Computed values

Within DFT-PBE, monoclinic Ta2SbAsO10 in No. 6 (at 10 GPa) (remark: doubtful) is found to have a mean density of states in a window of roughly ±0.4 eV centred on EF of 0.050 states/eV per atom.
orthorhombic WMo2ReS8 in No. 44 (+1.6% biaxial strain in the (010) plane) was studied in rev-vdW-DF2 (remark: doubtful), where its mean density of states in a window of roughly ±0.4 eV centred on EF equals 0.253 states/eV per atom.
Within DFT (LDA), monoclinic Mo12Pt2AgAl in No. 10 (-3% biaxial strain in the (010) plane) is found to have a mean density of states in a window of roughly ±0.4 eV centred on EF of 0.789 states/eV per atom.
trigonal Pb2HgSe3 in No. 164 was studied in DFT-PBEsol, where its mean density of states in a window of roughly ±0.4 eV centred on EF equals 0.597 states/eV per atom.
Within DFT-PBEsol, hexagonal Ti2V2AlN3 in No. 186 (at 12 GPa) is found to have a mean density of states in a window of roughly ±0.4 eV centred on EF of 0.540 states/eV per atom.
monoclinic HfMoO4 in No. 14 was studied in DFT (LDA), where its mean density of states in a window of roughly ±0.4 eV centred on EF equals 0.403 states/eV per atom, its spin polarisation in the vicinity of the Fermi level equals 38.90 % and its largest single-site spin moment (m_max) equals 1.406 μB.
trigonal NbW2MoS8 in No. 156 was studied in DFT-PBE (remark: doubtful), where its mean density of states in a window of roughly ±0.4 eV centred on EF equals 0.186 states/eV per atom.
Within PBE+D3(BJ), hexagonal TaWMo2Se8 in No. 187 (-0.5% biaxial strain in the (11-20) plane) is found to have a mean density of states in a window of roughly ±0.4 eV centred on EF of 0.203 states/eV per atom, an E_strained − E_unstrained of 0.475 meV per atom and a ⟨σ∥⟩ (tension positive) of -0.646 GPa.
Within DFT-PBEsol, hexagonal TaV4WC6 in No. 174 (-0.8% biaxial strain in the (0001) plane) is found to have a mean density of states in a window of roughly ±0.4 eV centred on EF of 0.829 states/eV per atom, an E_strained − E_unstrained of 2.507 meV per atom and a ⟨σ∥⟩ (tension positive) of -4.924 GPa.
Hf2TiNbO8 in P2 was studied in DFT-PBEsol (remark: doubtful), where its mean density of states in a window of roughly ±0.4 eV centred on EF equals 0.331 states/eV per atom and its spin polarisation in the vicinity of the Fermi level equals 51.09 %.
rhombohedral Ti8C5 in No. 166 (at 16 GPa) was studied in rSCAN, where its mean density of states in a window of roughly ±0.4 eV centred on EF equals 0.445 states/eV per atom.
Within DFT-PBEsol, AlVC2 in P3m1 (+1% uniaxial strain along [0001]) (remark: doubtful: the average over energy may be far from the value at the Fermi level itself, and can even change the other way) is found to have a mean density of states in a window of roughly ±0.4 eV centred on EF of 0.355 states/eV per atom and a spin polarisation in the vicinity of the Fermi level of 8.96 %.
Within optB88-vdW, tetragonal Au4Al5Ga3 in No. 111 (P-42m order with 42% unlike pairs) is found to have a mean density of states in a window of roughly ±0.4 eV centred on EF of 0.332 states/eV per atom.
Within TPSS, monoclinic GeSi3C3Sn in No. 6 (+1.5% uniaxial strain along [001]) is found to have a mean density of states in a window of roughly ±0.4 eV centred on EF of 0.098 states/eV per atom.
Within DFT-PBE, orthorhombic HfMoCo2Si2 in No. 26 (-1.5% biaxial strain in the (001) plane) is found to have a mean density of states in a window of roughly ±0.4 eV centred on EF of 0.553 states/eV per atom, an E_strained − E_unstrained of 7.480 meV per atom and a ⟨σ∥⟩ (tension positive) of -5.971 GPa.
orthorhombic Ti2ZrNbGe2Si6 in No. 21 (-1.6% biaxial strain in the (010) plane) was studied in DFT (r2SCAN), where its mean density of states in a window of roughly ±0.4 eV centred on EF equals 0.285 states/eV per atom, its E_strained − E_unstrained equals 7.292 meV per atom and its ⟨σ∥⟩ (tension positive) equals -4.933 GPa.